compound, symmetry, system, method, remark, result
GaNY3, "Pm-3m, cubic", "neutral Ga-site vacancy (VGa), periodic cell with 40 atoms", rMGGAC, -, DOS near EF (about ±0.4 eV) 0.557 states/eV per atom
As4La2MgPd3, "C222, orthorhombic", "Pd-site Cu (CuPd) (4-fold site), site fraction 1/9", DFT (r2SCAN), -, DOS near EF (about ±0.4 eV) 0.278 states/eV per atom
FeNi6Rh, "P4/mmm, tetragonal", "neutral Fe-site vacancy (VFe), periodic cell with 32 atoms", DFT (PBEsol), -, DOS near EF (about ±0.4 eV) 1.303 states/eV per atom; DOS spin polarization near EF -49.05 %; total spin magnetic moment of the cell 28.02 μB; maximum atom-resolved spin moment 2.912 μB
HfCuSn, P63mc, "Zr substituting for Hf, 1 in 12", r2SCAN-L, -, DOS near EF (about ±0.4 eV) 0.370 states/eV per atom
silicon monotelluride (SiTe), "P-3m1, trigonal", "Te-site I (ITe) (site 3 of 3), site fraction 1/24", SCAN+rVV10, -, DOS near EF (about ±0.4 eV) 0.164 states/eV per atom
TiMnCo4, F-43m, "Al substituting for Co, 1 in 16", DFT (r2SCAN), doubtful, DOS near EF (about ±0.4 eV) 0.862 states/eV per atom; DOS spin polarization near EF -44.98 %; total spin magnetic moment of the cell 35.63 μB; maximum atom-resolved spin moment 3.788 μB
Ge3OZr5, "P-31m, trigonal", "Zr-site Hf (HfZr) (8-fold site), site fraction 1/30", DFT (LDA), -, DOS near EF (about ±0.4 eV) 0.447 states/eV per atom
Ru6Ti5Zn, "Immm, orthorhombic", "neutral Zn antisite on the Ru site (ZnRu) (next to 6 Ru, 6 Ti and 2 Zn), periodic cell with 24 atoms", DFT (PBEsol), -, DOS near EF (about ±0.4 eV) 0.426 states/eV per atom
Mo3S8Ti, "Pmm2, orthorhombic", "neutral S-site vacancy (VS) (site 1 of 4), periodic cell with 24 atoms", DFT (LDA), -, DOS near EF (about ±0.4 eV) 0.233 states/eV per atom
V18Cu2NiP3, P3, -, vdW-DF2, -, DOS near EF (about ±0.4 eV) 1.158 states/eV per atom
Al3Co, "Cmcm, orthorhombic", "neutral Al-site vacancy (VAl) (13-fold site), periodic cell with 24 atoms", BEEF-vdW, -, DOS near EF (about ±0.4 eV) 0.414 states/eV per atom
Ge3InIr4Sr2, "P-4m2, tetragonal", "neutral Ge antisite on the Ir site (GeIr) (site 1 of 3), periodic cell with 30 atoms", DFT (r2SCAN), -, DOS near EF (about ±0.4 eV) 0.450 states/eV per atom
Ta4Nb2TiC7, Cm, -, DFT (PBEsol), -, DOS near EF (about ±0.4 eV) 0.343 states/eV per atom
Fe6InN2Zn, "Fm-3m, cubic", "neutral Fe antisite on the In site (FeIn), periodic cell with 40 atoms", hybrid DFT (HSE06), -, DOS near EF (about ±0.4 eV) 0.233 states/eV per atom; DOS spin polarization near EF -60.10 %; total spin magnetic moment of the cell 60.88 μB; maximum atom-resolved spin moment 3.162 μB
hexagonal zirconium(II) oxide, -, "Zr-site Pt (PtZr) (3-fold site), dopant: Pt, 16.7%", HSE03+SOC, -, DOS near EF (about ±0.4 eV) 0.222 states/eV per atom
Ca2CuGa4Pt3, "P-4m2, tetragonal", "neutral Ga antisite on the Pt site (GaPt) (4-fold site), periodic cell with 30 atoms", optB88-vdW, -, DOS near EF (about ±0.4 eV) 0.453 states/eV per atom
As6Mg4Rh7, "Im-3m, cubic", -, OFR2, -, DOS near EF (about ±0.4 eV) 0.353 states/eV per atom
CrPd6In, P4/mmm, -, DFT (LDA), -, DOS near EF (about ±0.4 eV) 0.932 states/eV per atom; maximum atom-resolved spin moment 2.879 μB
NbSiTi, "P31m, trigonal", "Ti-site Mo (MoTi), site fraction 1/9", rev-vdW-DF2, -, DOS near EF (about ±0.4 eV) 0.790 states/eV per atom
RuPt6Pd, P4/mmm, -, DFT (r2SCAN), -, DOS near EF (about ±0.4 eV) 1.362 states/eV per atom
As2CaCu4, "R-3m, rhombohedral", "Cu-site Zn (ZnCu) (next to 4 As and 6 Cu), site fraction 1/16", hybrid DFT (HSE06), -, DOS near EF (about ±0.4 eV) 0.118 states/eV per atom
Ge4Rh5Sr2, "Fmmm, orthorhombic", -, hybrid DFT (HSE06), -, DOS near EF (about ±0.4 eV) 0.322 states/eV per atom
Ag4AuGa, "Amm2, orthorhombic", -, DFT (r2SCAN), -, DOS near EF (about ±0.4 eV) 0.261 states/eV per atom
InAu2Bi, Pmmn, -, r2SCAN+SOC, -, DOS near EF (about ±0.4 eV) 0.360 states/eV per atom
Ba2GaGePt6, "R-3m, rhombohedral", "neutral Ga antisite on the Pt site (GaPt), periodic cell with 30 atoms", TM, -, DOS near EF (about ±0.4 eV) 0.410 states/eV per atom
Au2MgScSi2, "P-6m2, hexagonal", -, SCAN, -, DOS near EF (about ±0.4 eV) 0.304 states/eV per atom
FeRh2S4, "I41/amd, tetragonal", "neutral Rh-site vacancy (VRh), periodic cell with 28 atoms", DFT (r2SCAN), -, DOS near EF (about ±0.4 eV) 0.604 states/eV per atom
LaNiGe, P63/mmc, "neutral La vacancy, 24-atom cell", DFT (PBEsol), -, DOS near EF (about ±0.4 eV) 0.950 states/eV per atom
Ca3GaMg2, "Cmmm, orthorhombic", -, r2SCAN+SOC, -, DOS near EF (about ±0.4 eV) 0.621 states/eV per atom
Zr3In, P63/mmc, "Tl substituting for In (site 2 of 2), 1 in 8", hybrid DFT (HSE06), -, DOS near EF (about ±0.4 eV) 0.682 states/eV per atom
Cu9Ga2Zn, "P4/mmm, tetragonal", "neutral Zn-site vacancy (VZn), periodic cell with 48 atoms", GAM, -, DOS near EF (about ±0.4 eV) 0.277 states/eV per atom
C2NbTaTi2, "P3m1, trigonal", "Ta-site Hf (HfTa) (site 1 of 2), dopant: Hf, 12.5%", hybrid DFT (HSE06), -, DOS near EF (about ±0.4 eV) 0.535 states/eV per atom